Relaxed structures from a DFT study of a Si vacancy near the interface of Si4O5N2 on Si(001)

They can include metastable forms and reference structures, such as a clean host or a free molecule. Learned potentials proposed many of the starting structures, and made any amorphous part.

A periodic cell (H12N44O108Si307), relaxed in HSE06:
471
Lattice="11.5491 11.5491 0 -11.5491 11.5491 0 -0.5436 -0.5228 28.8671" pbc="T T T"
O -0.627 7.294 0.144
O -0.624 18.814 0.172
O -8.247 11.321 0.348
O 3.297 11.318 0.347
O -11.157 11.354 0.334
O 0.39 11.357 0.335
Si -1.251 11.416 0.529
Si 10.3 11.418 0.53
Si -2.24 3.834 0.579
O 5.141 6.033 0.615
Si -6.606 11.249 0.636
Si 4.938 11.246 0.632
Si -2.238 15.37 0.556
O 5.152 17.582 0.619
Si 2.194 3.567 0.662
Si -6.972 7.542 0.681
Si 4.566 7.542 0.679
Si 2.209 15.113 0.672
Si -6.371 14.839 0.833
Si 5.193 14.84 0.836
Si -2.065 7.448 0.989
Si 2.267 7.593 1.044
Si -2.066 18.99 1.007
Si 2.277 19.14 1.046
Si -9.703 11.355 1.143
Si 1.842 11.356 1.145
Si -1.988 13.338 1.832
Si 9.565 13.339 1.835
O -6.001 8.078 1.873
O 5.55 8.076 1.861
Si 1.791 5.528 2.041
Si -1.997 9.573 1.976
Si 9.556 9.573 1.978
Si 1.801 17.076 2.046
Si -6.072 13.011 2.143
Si 5.48 13.009 2.141
Si -6.087 16.788 2.052
Si 5.467 16.79 2.058
Si -2.169 5.522 2.226
Si -9.71 13.384 2.245
Si -2.16 17.053 2.22
Si -6.021 9.67 2.309
Si 5.528 9.666 2.303
Si 1.842 13.383 2.252
Si 1.808 9.429 2.404
Si 1.815 20.977 2.403
Si -3.975 13.277 3.273
Si 7.577 13.273 3.272
Si -0.194 1.864 3.429
Si -4.156 5.611 3.424
Si -0.152 5.565 3.438
Si -3.936 9.657 3.403
Si 7.613 9.653 3.399
Si -0.197 13.417 3.427
Si -4.154 17.15 3.414
Si -0.149 17.11 3.439
Si 3.642 5.565 3.521
Si -0.221 9.464 3.538
Si 3.648 17.116 3.526
Si -0.214 21.008 3.536
Si -7.855 13.28 3.645
Si 3.699 13.277 3.646
Si -7.865 9.576 3.761
Si 3.682 9.572 3.755
Si -4.06 7.615 4.714
Si 7.491 7.607 4.708
Si -4.065 15.205 4.744
Si 7.49 15.204 4.739
Si -0.204 7.503 4.824
Si -3.98 11.493 4.829
Si -0.205 11.463 4.804
Si 7.573 11.487 4.826
Si 11.355 11.454 4.802
Si -0.205 19.048 4.826
Si -0.178 3.712 4.87
Si 3.689 3.693 4.929
Si 3.686 7.519 4.886
Si 3.69 15.241 4.928
Si -0.184 15.259 4.875
Si 3.688 19.07 4.889
Si -7.919 11.46 5.07
Si 3.629 11.454 5.065
Si -2.155 7.543 6.144
Si -2.157 19.085 6.147
Si -2.144 3.71 6.165
Si 1.736 3.693 6.248
Si 1.723 7.542 6.197
Si -5.919 7.566 6.193
Si 5.63 7.559 6.189
Si -5.903 11.442 6.235
Si 5.646 11.431 6.227
Si 9.462 11.448 6.204
Si -2.097 11.468 6.215
Si -5.917 15.233 6.227
Si 1.734 15.243 6.245
Si 5.635 15.232 6.22
Si -2.154 15.263 6.172
Si 1.723 19.091 6.197
Si -9.893 11.449 6.272
Si 1.652 11.447 6.265
Si -2.146 5.638 7.543
Si -2.124 9.492 7.513
Si 1.69 9.486 7.541
Si 9.42 9.48 7.521
Si 1.691 21.034 7.544
Si 1.712 1.798 7.632
Si -5.917 5.636 7.557
Si 1.731 5.638 7.588
Si 5.629 5.637 7.564
Si -5.948 9.494 7.557
Si 5.601 9.486 7.555
Si -5.943 13.333 7.61
Si 1.699 13.344 7.621
Si 5.608 13.325 7.592
Si -2.14 13.374 7.598
Si 9.444 13.356 7.571
Si -2.153 17.186 7.556
Si 1.728 17.187 7.587
Si -4.032 5.645 8.949
Si -0.214 5.643 8.926
Si 3.68 5.647 8.928
Si -7.917 9.511 8.875
Si -4.029 9.51 8.911
Si -0.214 9.502 8.904
Si 3.63 9.505 8.87
Si 7.51 9.489 8.923
Si -7.883 13.327 8.944
Si 3.66 13.318 8.919
Si 7.522 13.325 8.931
Si -0.215 17.194 8.932
Si 3.681 17.195 8.92
Si -0.213 21.044 8.907
Si -0.202 1.795 8.968
Si -4.059 13.356 8.991
Si -0.218 13.357 8.96
Si -4.041 17.193 8.966
Si -0.193 -0.151 10.312
Si -4.052 3.693 10.266
Si -0.195 3.714 10.302
Si 3.663 3.705 10.291
Si -7.912 7.611 10.255
Si -4.042 7.601 10.276
Si -0.199 7.599 10.267
Si 3.634 7.611 10.261
Si 7.491 7.583 10.306
Si -7.905 11.396 10.29
Si -4.047 11.409 10.325
Si -0.209 11.415 10.299
Si 3.642 11.396 10.275
Si 7.516 11.408 10.301
Si 3.659 15.24 10.262
Si -4.104 15.287 10.348
Si -0.211 15.266 10.306
Si -0.201 19.149 10.277
Si -2.141 3.652 11.605
Si -2.113 7.624 11.618
Si 1.715 7.559 11.649
Si -5.989 7.685 11.604
Si 5.537 7.671 11.642
Si 5.561 11.429 11.631
Si -2.153 15.225 11.632
Si 1.743 15.224 11.636
Si 5.577 15.255 11.621
Si -2.117 19.169 11.633
Si 1.747 3.676 11.65
Si -9.805 11.386 11.685
Si -5.999 11.415 11.667
Si -2.117 11.418 11.684
Si 1.732 11.411 11.656
Si 9.435 11.401 11.677
Si -6.038 15.342 11.746
Si 1.722 19.121 11.652
Si -2.132 5.625 12.816
Si -6.053 5.717 12.834
Si -2.139 17.192 12.86
Si -2.128 1.767 13.042
Si 1.704 5.599 12.988
Si 5.342 5.822 13.049
Si 1.767 9.488 13.028
Si -6.005 13.338 13.022
Si 5.55 13.329 13.003
Si 1.709 17.152 12.962
Si 1.727 1.761 13.055
Si -9.764 9.471 13.079
Si -5.951 9.545 13.111
Si -2.12 9.509 13.066
Si 9.429 9.505 13.076
Si 5.627 9.569 13.073
Si -2.134 13.335 13.058
Si 1.728 13.317 13.054
Si -4.08 5.793 14.026
Si -4.117 17.375 14.066
Si -0.29 5.433 14.213
Si -0.264 17.005 14.25
Si 3.657 17.239 14.295
Si -0.208 1.695 14.423
Si -0.163 9.431 14.374
Si 3.697 9.575 14.382
Si -4.092 13.309 14.393
Si -0.206 13.274 14.429
Si 7.464 13.283 14.368
Si -7.892 13.36 14.423
Si 3.664 13.383 14.421
Si -0.17 20.969 14.396
Si -7.853 9.469 14.525
Si -4.007 9.64 14.509
Si 7.54 9.643 14.518
Si 3.404 5.866 14.604
Si -4.249 3.871 15.26
Si -4.257 15.452 15.302
Si -0.125 7.359 15.481
Si -0.144 18.92 15.537
Si -4.014 7.557 15.579
Si 7.503 7.58 15.618
Si 3.575 3.796 15.728
Si 3.59 15.377 15.73
Si -0.307 3.601 15.798
Si -11.746 11.31 15.805
Si -0.196 11.322 15.785
Si -7.829 11.457 15.814
Si 3.744 11.457 15.787
Si -0.293 15.175 15.826
Si -7.819 7.477 15.862
Si -3.939 11.549 16.051
Si 7.619 11.55 16.05
Si -2.511 3.856 16.718
Si 1.779 6.684 16.666
Si -2.046 7.07 16.753
Si -2.506 15.429 16.753
Si -5.988 16.01 16.808
Si 5.606 16.001 16.782
Si -2.08 18.638 16.796
Si -5.765 6.803 16.936
Si 1.682 18.426 16.921
Si 1.686 4.246 17.034
Si -9.815 11.723 17.023
Si 1.752 11.762 16.96
H -9.85 13.222 17.023
H 1.725 13.26 16.957
Si 5.811 6.814 17.058
Si 1.684 15.923 17.05
Si -5.98 11.511 17.305
Si 5.583 11.505 17.302
N -2.284 5.423 17.384
N -2.246 16.983 17.435
Si -1.873 11.497 17.46
Si 9.676 11.506 17.478
O -3.269 2.751 17.743
O -3.277 14.32 17.768
O 1.815 7.731 17.953
O -6.195 10.108 18.189
O 5.398 10.12 18.215
O 1.391 19.374 18.237
O -5.564 15.48 18.337
O 6.027 15.496 18.322
N -1.743 7.607 18.393
O -2.058 10.2 18.419
N -5.908 12.883 18.43
N 5.637 12.895 18.407
N -1.766 19.184 18.427
O -1.312 1.105 18.541
O 1.944 3.67 18.549
O 6.502 6.842 18.537
O -5.264 6.982 18.494
O 9.474 10.227 18.457
O -1.323 12.644 18.526
O 1.974 15.253 18.53
Si -4.673 14.149 18.6
Si 6.887 14.144 18.583
Si -1.868 5.981 18.922
Si -1.812 17.56 18.965
Si 1.865 11.471 19.277
O -0.465 5.359 19.432
Si -2.135 8.914 19.395
Si -9.7 11.479 19.361
Si -2.14 20.488 19.433
Si 1.908 8.301 19.486
Si -7.112 9.933 19.54
O -0.381 17 19.47
O 3.499 8.643 19.592
O -8.115 8.656 19.561
Si 4.467 9.94 19.558
N -7.986 11.434 19.608
N 3.569 11.428 19.591
Si 1.83 19.905 19.691
Si -7.011 12.857 19.794
Si 4.539 12.859 19.775
Si -4.409 7.072 19.871
N 1.206 9.907 19.87
N 1.061 13.007 19.9
Si -0.679 1.296 20.042
N 1.046 1.461 19.956
Si 1.915 3.012 20.032
N -3.724 8.665 19.994
Si -0.66 12.822 20.017
Si 1.926 14.567 20.002
Si -4.321 18.596 19.956
N -3.074 5.927 20.108
N 7.835 8.669 20.052
N -10.34 9.972 20.06
O -4.161 13.874 20.102
O 7.402 13.854 20.08
N -2.988 17.472 20.177
O 1.343 7.059 20.449
N -8.072 14.053 20.575
N 3.484 14.057 20.55
Si 0.436 5.679 20.746
O -1.132 8.978 20.718
O 1.394 18.634 20.688
O -6.114 9.702 20.786
O 5.446 9.728 20.824
O -3.98 11.251 20.801
O 7.584 11.251 20.848
Si 0.48 17.238 20.828
O -1.143 20.561 20.762
O -1.397 2.464 20.91
H -5.405 6.861 20.924
O -0.864 11.468 20.857
O 10.624 11.515 20.912
O -1.385 13.97 20.91
O 1.321 4.285 20.954
H 6.19 6.84 20.969
Si -4.513 9.743 21.05
O 1.34 15.818 20.962
Si 7.044 9.747 21.099
Si -0.013 10.117 21.087
Si -4.501 12.734 21.225
Si 7.048 12.741 21.225
Si -0.073 21.726 21.19
N -6.181 12.698 21.34
N 5.369 12.703 21.32
Si -2.522 5.66 21.71
Si -2.478 17.181 21.774
N -0.779 5.901 21.99
H -8.638 12.046 22.093
H 2.907 12.061 22.07
Si -7.667 13.142 22.076
Si 3.884 13.151 22.055
N -0.75 17.411 22.057
O -2.88 4.166 22.204
O -2.87 15.684 22.229
Si -2.292 2.67 22.267
Si -2.278 14.189 22.268
O -3.557 13.199 22.449
O -3.452 6.693 22.542
O 7.971 13.24 22.451
O -4.227 9.262 22.582
O 7.333 9.256 22.628
O 0.673 10.311 22.564
O -3.419 18.227 22.587
O -10.987 10.357 22.681
Si -4.321 7.815 23.304
Si 7.249 7.801 23.335
O -5.909 7.435 23.369
O 5.663 7.413 23.379
O -1.392 2.425 23.576
O -7.59 13.579 23.645
O 3.967 13.581 23.627
O -1.377 13.975 23.579
H 1.3 4.787 23.691
Si -0.583 6.175 23.689
Si -0.561 17.709 23.745
H 1.28 16.277 23.754
O -0.758 7.754 24.053
Si 1.048 10.853 24.082
O -0.731 19.289 24.099
Si -10.532 10.88 24.174
H -4.463 4.376 24.339
N 0.854 5.464 24.293
O 3.252 8.069 24.331
O 2.53 11.484 24.346
N 0.881 17.003 24.332
O -1.9 5.549 24.424
O -8.315 8.075 24.359
O -9.032 11.485 24.38
H -4.455 15.911 24.359
O 0.045 12.041 24.513
O -1.886 17.084 24.468
O 0.052 0.539 24.627
Si -6.829 7.508 24.699
Si 4.729 7.498 24.697
N -3.718 7.752 24.907
Si -7.956 12.584 24.921
Si 3.599 12.584 24.901
Si -1.022 13.173 24.928
N -3.709 19.288 24.941
Si -1.065 1.65 24.951
N 0.9 9.465 25.072
N 0.892 21.026 25.145
N -4.423 4.952 25.166
N -4.421 16.49 25.184
Si -3.154 6.095 25.297
Si -0.625 8.751 25.33
Si -3.151 17.629 25.328
O -6.922 6.023 25.379
O 4.627 6.016 25.379
O -6.629 11.809 25.431
O 4.921 11.806 25.419
Si -0.628 20.293 25.374
Si 2.21 8.482 25.524
O -1.749 9.896 25.467
O 9.797 9.893 25.484
Si -9.343 8.485 25.564
O -2.289 12.448 25.627
O 9.215 12.447 25.617
N -6.164 8.617 25.834
N 5.382 8.606 25.839
Si 1.35 5.538 25.948
O -0.553 2.764 25.992
Si -4.483 8.833 26.032
N 7.274 10.542 26.05
N -4.266 10.556 26.037
O -0.456 14.264 25.971
Si 1.359 17.083 25.985
Si 7.061 8.821 26.055
O -8.497 13.501 26.136
O 3.061 13.503 26.119
Si -5.793 5.14 26.172
O 1.827 7.06 26.202
Si -5.797 16.687 26.18
O 1.817 18.611 26.238
Si -2.633 11.004 26.27
Si 8.903 11.002 26.275
O 2.478 4.459 26.373
O 2.49 16.01 26.407
O 2.957 9.361 26.643
O -0.623 7.901 26.699
O -8.581 9.357 26.676
Si -5.615 11.463 26.666
Si 5.924 11.457 26.663
O -0.642 19.438 26.739
N -6.446 15.223 26.807
N 5.114 15.221 26.804
N -2.66 6.17 26.919
N 0.008 5.244 26.992
Si -8.142 14.84 27.014
Si 3.421 14.83 27.017
N 0.004 16.771 27.01
N -2.666 17.699 26.952
Si -7.084 9.093 27.191
Si 4.445 9.092 27.182
O -5.071 12.845 27.316
O 6.469 12.836 27.315
Si -0.386 15.123 27.337
Si -0.399 3.61 27.351
O -5.229 6.022 27.424
Si -1.073 6.511 27.409
O -5.239 17.573 27.432
Si -1.077 18.036 27.437
O -4.082 8.377 27.542
O 7.459 8.371 27.567
Si -3.899 6.796 27.932
N -6.448 10.536 27.896
N 5.083 10.532 27.888
O -2.327 11.002 27.864
O 9.221 11.014 27.867
Si -5.48 14.296 27.945
Si 6.08 14.294 27.941
Si -3.908 18.337 27.955
O 0.713 2.839 28.218
O 4.359 7.896 28.246
O 0.712 14.38 28.244
O -1.662 3.605 28.326
O -7.156 7.893 28.252
O -1.692 15.071 28.253
O -4.111 3.415 28.499
H 1.217 7.303 28.549
O -4.137 14.981 28.521
H 1.211 18.851 28.557
N -8.367 14.55 28.73
N 3.195 14.536 28.732

A periodic cell (H12N44O108Si307, charge -1, net moment 1 μB), relaxed in HSE06:
471
Lattice="11.5491 11.5491 0 -11.5491 11.5491 0 -0.5436 -0.5228 28.8671" pbc="T T T"
O -0.627 7.296 0.141
O -0.625 18.815 0.17
O -8.247 11.323 0.348
O 3.295 11.32 0.345
O -11.157 11.356 0.334
O 0.389 11.36 0.335
Si -1.252 11.418 0.531
Si 10.3 11.419 0.532
Si -2.239 3.834 0.579
O 5.139 6.036 0.615
Si 4.937 11.248 0.632
Si -6.606 11.251 0.638
Si -2.238 15.37 0.555
O 5.15 17.583 0.618
Si 2.193 3.571 0.662
Si -6.973 7.544 0.682
Si 4.566 7.546 0.68
Si 2.208 15.114 0.672
Si -6.372 14.843 0.835
Si 5.192 14.841 0.836
Si -2.064 7.45 0.988
Si 2.267 7.596 1.046
Si -2.066 18.992 1.007
Si 2.276 19.143 1.048
Si -9.703 11.357 1.145
Si 1.842 11.358 1.146
Si -1.988 13.34 1.834
Si 9.565 13.34 1.837
O -6 8.079 1.872
O 5.553 8.082 1.857
Si 1.791 5.531 2.043
Si -1.997 9.575 1.978
Si 9.556 9.575 1.981
Si 1.801 17.078 2.047
Si -6.073 13.015 2.144
Si 5.48 13.01 2.142
Si -6.088 16.792 2.054
Si 5.467 16.791 2.058
Si 1.839 1.838 2.246
Si -2.168 5.524 2.226
Si -2.16 17.054 2.22
Si -6.02 9.671 2.311
Si 5.529 9.671 2.305
Si 1.842 13.385 2.253
Si 1.807 9.433 2.406
Si 1.815 20.98 2.406
Si -3.975 13.28 3.275
Si 7.577 13.275 3.275
Si -0.194 1.867 3.432
Si -4.156 5.613 3.424
Si -0.152 5.568 3.44
Si -3.936 9.659 3.406
Si 7.613 9.655 3.403
Si -0.197 13.419 3.429
Si -0.149 17.112 3.441
Si -4.154 17.153 3.415
Si 3.642 5.569 3.524
Si -0.221 9.467 3.541
Si 3.648 17.118 3.527
Si -0.214 21.011 3.539
Si -7.856 13.283 3.647
Si 3.699 13.279 3.648
Si -7.865 9.578 3.764
Si 3.682 9.575 3.758
Si -4.059 7.617 4.717
Si 7.49 7.61 4.712
Si -4.066 15.209 4.746
Si 7.491 15.207 4.742
Si -0.203 7.506 4.828
Si -3.979 11.496 4.832
Si -0.205 11.466 4.809
Si 7.574 11.49 4.831
Si 11.354 11.458 4.806
Si -0.205 19.05 4.829
Si -0.177 3.715 4.872
Si 3.689 3.696 4.933
Si 3.686 7.521 4.89
Si 3.69 15.243 4.931
Si -0.185 15.262 4.878
Si 3.689 19.072 4.892
Si -7.919 11.463 5.073
Si 3.629 11.457 5.069
Si -2.154 7.546 6.148
Si -2.143 3.715 6.169
Si 1.723 7.546 6.202
Si -5.918 7.568 6.196
Si 5.63 7.562 6.194
Si -5.903 11.446 6.24
Si 5.646 11.434 6.233
Si -2.098 11.473 6.22
Si 9.463 11.453 6.21
Si -5.918 15.238 6.232
Si 1.734 15.245 6.248
Si 5.636 15.234 6.223
Si -2.155 15.267 6.177
Si -2.157 19.088 6.151
Si 1.723 19.094 6.2
Si 1.736 3.698 6.253
Si 1.652 11.45 6.27
Si -9.892 11.454 6.277
Si -2.143 5.643 7.549
Si -2.122 9.497 7.518
Si 1.692 9.489 7.549
Si 9.418 9.484 7.526
Si 1.691 21.037 7.547
Si 1.713 1.803 7.637
Si -5.916 5.639 7.561
Si 1.732 5.643 7.594
Si 5.628 5.641 7.571
Si -5.948 9.497 7.56
Si 5.598 9.489 7.562
Si -5.943 13.338 7.616
Si 1.699 13.348 7.625
Si 5.609 13.329 7.596
Si -2.14 13.379 7.604
Si 9.446 13.362 7.577
Si -2.156 17.19 7.562
Si 1.727 17.19 7.591
Si -0.211 5.652 8.935
Si 3.679 5.656 8.937
Si -7.918 9.515 8.877
Si -4.029 9.514 8.915
Si -0.213 9.507 8.911
Si 3.63 9.508 8.883
Si 7.509 9.492 8.929
Si 3.66 13.319 8.922
Si 7.524 13.326 8.935
Si -0.216 17.197 8.937
Si 3.681 17.197 8.923
Si -0.214 21.048 8.91
Si -0.2 1.803 8.976
Si -4.03 5.648 8.953
Si -7.882 13.335 8.952
Si -4.06 13.364 8.999
Si -0.219 13.357 8.965
Si -4.044 17.2 8.975
Si -0.195 -0.147 10.316
Si -4.051 3.695 10.269
Si -0.188 3.723 10.313
Si 3.664 3.714 10.301
Si -7.912 7.615 10.257
Si -4.039 7.605 10.28
Si -0.188 7.607 10.278
Si 3.634 7.615 10.278
Si 7.478 7.589 10.318
Si -7.905 11.4 10.293
Si -4.045 11.414 10.329
Si -0.198 11.418 10.308
Si 3.642 11.404 10.283
Si 7.507 11.411 10.306
Si 3.66 15.242 10.265
Si -0.21 15.268 10.311
Si -0.204 19.152 10.281
Si -4.11 15.295 10.358
Si -2.14 3.655 11.609
Si -2.108 7.629 11.622
Si -5.989 7.688 11.606
Si 5.56 11.418 11.644
Si -2.154 15.228 11.637
Si 1.744 15.22 11.642
Si 5.578 15.256 11.625
Si -2.122 19.174 11.635
Si 1.753 3.696 11.669
Si 1.717 7.593 11.673
Si 5.532 7.703 11.666
Si -9.806 11.392 11.687
Si -5.999 11.422 11.67
Si -2.112 11.418 11.686
Si 1.736 11.393 11.672
Si 9.43 11.401 11.675
Si 1.721 19.124 11.655
Si -6.043 15.362 11.763
Si -2.128 5.628 12.819
Si -6.054 5.72 12.834
Si -2.146 17.196 12.864
Si -2.132 1.766 13.042
Si 1.713 5.626 13.006
Si -6.008 13.346 13.025
Si 5.542 13.327 13.001
Si 1.709 17.152 12.961
Si 1.728 1.767 13.058
Si 5.324 5.848 13.07
Si -9.767 9.474 13.081
Si -5.947 9.549 13.112
Si -2.101 9.512 13.073
Si 1.859 9.504 13.078
Si 9.414 9.508 13.08
Si 5.539 9.595 13.117
Si -2.131 13.335 13.061
Si 1.738 13.311 13.056
Si -4.08 5.794 14.025
Si -4.125 17.384 14.07
Si -0.288 5.436 14.218
Si -0.266 17.005 14.248
Si 3.656 17.232 14.295
Si -0.211 1.693 14.421
Si -0.125 9.431 14.358
Si -4.092 13.313 14.392
Si -0.199 13.267 14.429
Si 3.669 13.345 14.437
Si 7.457 13.279 14.366
Si -7.893 13.369 14.429
Si -0.177 20.969 14.392
Si -7.852 9.469 14.524
Si -3.999 9.639 14.506
Si 7.509 9.65 14.499
Si 3.714 9.272 14.565
Si 3.39 5.928 14.656
Si -4.253 3.87 15.255
Si -4.266 15.456 15.301
Si -0.111 7.363 15.484
Si -0.149 18.921 15.535
Si -4.011 7.558 15.579
Si 7.491 7.592 15.619
Si 3.559 3.807 15.721
Si 3.755 11.362 15.719
Si 3.59 15.36 15.72
Si -0.31 3.595 15.796
Si -11.751 11.307 15.804
Si -0.18 11.313 15.786
Si -7.83 11.458 15.812
Si -0.296 15.172 15.822
Si -7.82 7.475 15.857
Si -3.936 11.548 16.047
Si 7.609 11.544 16.047
Si -2.515 3.854 16.71
Si 1.798 6.659 16.656
Si -2.036 7.07 16.746
Si -2.511 15.43 16.748
Si -6.003 16.008 16.804
Si 5.6 15.999 16.776
Si -2.09 18.642 16.789
Si -5.766 6.8 16.93
Si 1.792 11.745 16.931
H 1.768 13.246 16.942
Si 1.681 18.423 16.914
Si 1.672 4.243 17.04
Si -9.818 11.716 17.02
H -9.852 13.214 17.029
Si 1.686 15.919 17.039
Si 5.798 6.815 17.055
Si -5.98 11.51 17.3
Si 5.556 11.497 17.278
N -2.285 5.421 17.378
N -2.25 16.985 17.43
Si -1.866 11.491 17.451
Si 9.665 11.506 17.473
O -3.273 2.749 17.737
O -3.279 14.324 17.769
O 1.831 7.711 17.948
O -6.196 10.107 18.188
O 5.399 10.12 18.218
O 1.392 19.367 18.236
O -5.572 15.478 18.336
O 6.024 15.494 18.317
N -1.74 7.603 18.393
O -2.057 10.198 18.417
N -5.908 12.879 18.432
N 5.627 12.891 18.396
N -1.767 19.184 18.423
O -1.315 1.103 18.541
O 6.502 6.831 18.534
O -5.269 6.98 18.492
O 9.473 10.228 18.458
O -1.331 12.642 18.523
O 1.973 15.258 18.525
O 1.937 3.653 18.552
Si 6.878 14.136 18.57
Si -4.676 14.151 18.596
Si -1.871 5.977 18.916
Si -1.814 17.56 18.958
Si 1.866 11.464 19.251
O -0.473 5.347 19.435
Si -2.132 8.911 19.391
Si -9.702 11.474 19.358
Si -2.142 20.487 19.428
Si 1.91 8.291 19.471
Si -7.113 9.931 19.537
O -0.384 16.998 19.468
O 3.499 8.638 19.599
O -8.116 8.654 19.562
Si 4.466 9.937 19.555
N -7.988 11.43 19.61
N 3.565 11.422 19.595
Si 1.83 19.9 19.688
Si -7.013 12.853 19.792
Si 4.535 12.853 19.764
Si -4.41 7.071 19.864
N 1.204 9.899 19.854
N 1.06 13.004 19.884
Si -4.323 18.593 19.948
Si -0.682 1.289 20.039
N 1.043 1.452 19.962
Si 1.911 3.004 20.033
N -3.722 8.664 19.991
N 7.833 8.666 20.049
Si -0.658 12.819 20.007
Si 1.924 14.562 19.991
N -3.076 5.925 20.104
N -10.341 9.966 20.06
O 7.398 13.847 20.069
O -4.165 13.876 20.101
N -2.987 17.472 20.174
O 1.339 7.053 20.444
N 3.481 14.055 20.544
N -8.075 14.048 20.578
Si 0.435 5.675 20.74
O -1.133 8.977 20.718
O 1.395 18.629 20.688
O -6.113 9.7 20.784
O 5.443 9.724 20.825
O -3.98 11.249 20.798
O 7.583 11.248 20.849
Si 0.48 17.233 20.823
O -1.146 20.556 20.761
O -1.399 2.458 20.909
H -5.402 6.864 20.922
O -0.859 11.466 20.853
O 10.62 11.51 20.914
O -1.383 13.965 20.906
O 1.318 4.28 20.957
H 6.194 6.838 20.969
Si -4.512 9.741 21.044
O 1.337 15.812 20.958
Si 7.04 9.744 21.094
Si -0.008 10.114 21.074
Si -4.502 12.733 21.22
Si 7.043 12.738 21.216
Si -0.076 21.721 21.186
N -6.181 12.695 21.34
N 5.365 12.7 21.313
Si -2.523 5.658 21.704
Si -2.477 17.178 21.767
N -0.781 5.899 21.988
Si 3.879 13.148 22.045
H -8.634 12.037 22.097
H 2.9 12.061 22.067
Si -7.667 13.137 22.074
N -0.749 17.408 22.055
O -2.88 4.165 22.202
O -2.866 15.681 22.226
Si -2.297 2.666 22.262
Si -2.277 14.185 22.261
O -3.556 13.196 22.445
O 7.963 13.24 22.445
O -3.453 6.688 22.544
O -4.228 9.26 22.578
O 7.333 9.251 22.624
O 0.678 10.309 22.556
O -3.416 18.219 22.592
O -10.991 10.354 22.68
Si -4.322 7.814 23.3
Si 7.25 7.797 23.331
O -5.91 7.436 23.369
O 5.664 7.409 23.379
O -1.4 2.421 23.576
O -7.592 13.576 23.645
O 3.966 13.579 23.62
O -1.378 13.972 23.576
H 1.314 4.807 23.68
Si -0.585 6.174 23.685
H 1.294 16.293 23.745
Si -0.562 17.707 23.741
O -0.763 7.754 24.05
Si 1.049 10.851 24.072
O -0.734 19.288 24.097
Si -10.535 10.878 24.171
H -4.464 4.378 24.337
N 0.853 5.465 24.291
O 3.252 8.067 24.33
O 2.53 11.483 24.345
N 0.881 17.004 24.331
O -1.898 5.548 24.426
O -8.316 8.074 24.36
O -9.035 11.483 24.382
H -4.455 15.911 24.358
O 0.045 12.037 24.509
O -1.882 17.082 24.472
O 0.05 0.537 24.626
Si -6.829 7.509 24.698
Si 4.73 7.497 24.695
Si -1.067 1.649 24.949
N -3.72 7.753 24.904
Si -7.958 12.583 24.92
Si 3.599 12.585 24.894
Si -1.021 13.171 24.924
N -3.71 19.287 24.939
N 0.9 9.463 25.066
N 0.89 21.025 25.144
N -4.423 4.952 25.166
N -4.42 16.49 25.184
Si -3.155 6.096 25.294
Si -0.625 8.75 25.326
Si -3.151 17.629 25.326
O -6.921 6.024 25.38
O 4.627 6.015 25.379
O -6.631 11.809 25.432
O 4.921 11.807 25.416
Si -0.63 20.291 25.371
Si 2.209 8.481 25.521
O -1.749 9.895 25.467
O 9.795 9.892 25.484
Si -9.345 8.485 25.565
O -2.288 12.446 25.626
O 9.215 12.446 25.619
N -6.166 8.619 25.834
N 5.381 8.607 25.838
Si 1.349 5.538 25.945
O -0.553 2.762 25.99
Si -4.484 8.834 26.029
N 7.273 10.543 26.049
N -4.267 10.557 26.037
O -0.454 14.261 25.968
Si 1.359 17.083 25.984
Si 7.06 8.821 26.052
O -8.498 13.501 26.136
O 3.062 13.506 26.113
Si -5.792 5.14 26.172
O 1.827 7.059 26.201
Si -5.796 16.686 26.18
O 1.817 18.611 26.24
Si -2.633 11.003 26.27
Si 8.902 11.001 26.276
O 2.477 4.458 26.371
O 2.491 16.011 26.407
O 2.956 9.361 26.64
O -0.622 7.901 26.696
O -8.582 9.358 26.676
Si -5.616 11.464 26.667
Si 5.923 11.458 26.661
O -0.642 19.436 26.737
N -6.447 15.223 26.807
N 5.115 15.222 26.804
N -2.661 6.173 26.917
N 0.006 5.245 26.989
Si -8.143 14.84 27.014
Si 3.421 14.83 27.015
N 0.003 16.77 27.007
N -2.668 17.7 26.951
Si -7.085 9.094 27.192
Si 4.443 9.093 27.18
Si -0.399 3.61 27.349
O -5.073 12.846 27.315
O 6.467 12.837 27.314
Si -0.387 15.121 27.334
O -5.229 6.022 27.424
Si -1.073 6.512 27.407
O -5.239 17.573 27.431
Si -1.078 18.035 27.435
O -4.083 8.379 27.54
O 7.458 8.371 27.565
Si -3.899 6.798 27.931
N -6.449 10.536 27.896
N 5.081 10.533 27.886
O -2.327 11.003 27.864
O 9.221 11.012 27.868
Si -5.482 14.297 27.946
Si 6.08 14.294 27.942
Si -3.908 18.338 27.954
O 0.713 2.841 28.217
O 4.357 7.896 28.244
O 0.71 14.381 28.244
O -1.695 15.069 28.247
O -1.663 3.605 28.323
O -7.157 7.893 28.251
O -4.111 3.414 28.498
O -4.138 14.981 28.521
H 1.217 7.306 28.551
H 1.213 18.853 28.559
N 3.194 14.536 28.729
N -8.368 14.552 28.73
